{"compound": "Be migration in bulk fcc Rh", "method": "RPBE", "remark": "the same calculation in r2SCAN missed its lab check", "energy barrier for migration of the pair formed by Be on a Rh site and a Rh vacancy [eV]": 1.10, "migration barrier of the Be interstitial or interstitialcy [eV]": 2.13}